compound & method & remark & thermodynamic threshold energy at 0 K [eV] \\
\hline
dissociative attachment process e + RuCl2(NH2) → Cl⁻ + RuCl(NH2) in the gas phase & B2GP-PLYP-D3(BJ)//ωB97X-D3(BJ) & not checked against measurements & -0.33 \\